Computed values

| Crystal | Symmetry | Case | Theory | Remark | Result |
|---|---|---|---|---|---|
| AgAu2Zn (1 1 0) | P4/mmm, tetragonal | 10.4 Å slab | r²SCAN+SOC | doubtful | electronic density of states near the Fermi level (within about 0.2 eV) 0.227 states/eV per atom |
| Al2IrTi (1 0 0) | I-4m2, tetragonal | 11.7 Å slab | vdW-DF-cx | - | electronic density of states near the Fermi level (within about 0.2 eV) 0.519 states/eV per atom |
| CaCu2Ge2Y (11-20) | P-3m1, trigonal | 4.2 Å slab | r²SCAN+SOC | - | electronic density of states near the Fermi level (within about 0.2 eV) 0.530 states/eV per atom |
| SbU (1 1 0) | Pm-3m, cubic | 7.8 Å slab | GGA-PBEsol | - | electronic density of states near the Fermi level (within about 0.2 eV) 2.958 states/eV per atom; degree of spin polarisation around E_F 85.55 %; maximum local spin moment 2.534 Bohr magnetons |
| Ni2AuSn4 | R-3m | (10-11) surface, 10.9 Å film | r²SCAN+rVV10 | - | electronic density of states near the Fermi level (within about 0.2 eV) 0.352 states/eV per atom |
| Ag2Pt3 | P-3m1, trigonal | - | r²SCAN+SOC | - | electronic density of states near the Fermi level (within about 0.2 eV) 0.703 states/eV per atom |
| GaRhSr (1 0 1) | P4/nmm, tetragonal | 7.5 Å slab | r²SCAN | - | electronic density of states near the Fermi level (within about 0.2 eV) 0.665 states/eV per atom |
| Pd3Te2 (1 0 0) | Cmcm, orthorhombic | 5.8 Å slab | HSE | - | electronic density of states near the Fermi level (within about 0.2 eV) 0.315 states/eV per atom |
| Cr5W (1 1 0) | C2/m, monoclinic | 11.0 Å slab | optPBE-vdW | - | electronic density of states near the Fermi level (within about 0.2 eV) 1.025 states/eV per atom |
| eta-AuSn4 (0 0 1) | Ccce, orthorhombic | 9.8 Å slab | r²SCAN | doubtful | electronic density of states near the Fermi level (within about 0.2 eV) 0.396 states/eV per atom |
| Au5Cu | Amm2, orthorhombic | - | BEEF-vdW | - | electronic density of states near the Fermi level (within about 0.2 eV) 0.300 states/eV per atom |
| Au5In2Sb2 | P-3m1 | (10-11) surface, 13.7 Å film | BEEF-vdW | - | electronic density of states near the Fermi level (within about 0.2 eV) 0.448 states/eV per atom |
| Rh2YZn2 (1 0 0) | P4/mbm, tetragonal | 7.2 Å slab | GGA-PBEsol | - | electronic density of states near the Fermi level (within about 0.2 eV) 0.512 states/eV per atom |
| CuGa2Sc2 (1 0 0) | P4/mbm, tetragonal | 12.9 Å slab | HSE12s | - | electronic density of states near the Fermi level (within about 0.2 eV) 0.556 states/eV per atom |
| Rh3Sb4Sr2 | Fmmm, orthorhombic | - | vdW-DF3-opt2 | - | electronic density of states near the Fermi level (within about 0.2 eV) 0.604 states/eV per atom |
| Sb2Sr2Te | - | thin (101)-oriented layer, thickness: approx. 12 Å, indexing: ordered cell, substitution: Nb for outermost Sb | LDA | - | electronic density of states near the Fermi level (within about 0.2 eV) 1.292 states/eV per atom |
| AgCa3Pd2 (1 1 0) | P4/mmm, tetragonal | 5.0 Å slab | LDA | - | electronic density of states near the Fermi level (within about 0.2 eV) 0.389 states/eV per atom |
| As2Np (1 0 0) | P4/nmm, tetragonal | 3.9 Å slab | HSE | - | electronic density of states near the Fermi level (within about 0.2 eV) 0.332 states/eV per atom; degree of spin polarisation around E_F -28.54 %; maximum local spin moment 3.337 Bohr magnetons |
| Ir3Zn | P-6m2 | (11-20) surface, 8.2 Å film | GGA-PBEsol | - | electronic density of states near the Fermi level (within about 0.2 eV) 1.088 states/eV per atom |
| NbV2Ga2 | - | (001) film, about 10 Å thick ({110} on the underlying tetragonal axes), with W for the outermost V | r²SCAN | doubtful: the cells may be in different spin or electronic states, so their differences needn't come from the stated change | electronic density of states near the Fermi level (within about 0.2 eV) 0.884 states/eV per atom |
| AsHfMo (10-10) | P-62m, hexagonal | 12.2 Å slab | r²SCAN | - | electronic density of states near the Fermi level (within about 0.2 eV) 0.540 states/eV per atom |
| Ga2La3Rh4 (0 1 0) | C2/m, monoclinic | 6.3 Å slab | HSE | - | electronic density of states near the Fermi level (within about 0.2 eV) 0.399 states/eV per atom |
| Co2Ir3Ru2 (0 0 1) | C2/m, monoclinic | 15.6 Å slab | GGA-PBEsol | - | electronic density of states near the Fermi level (within about 0.2 eV) 1.338 states/eV per atom; degree of spin polarisation around E_F -11.35 %; maximum local spin moment 1.511 Bohr magnetons |
| CoFeMn2 | - | thin (11-20)-oriented layer, t ≈ 7 Å, outermost Mn atoms replaced with Ni | HSE | - | electronic density of states near the Fermi level (within about 0.2 eV) 0.332 states/eV per atom; degree of spin polarisation around E_F -17.70 %; maximum local spin moment 4.048 Bohr magnetons |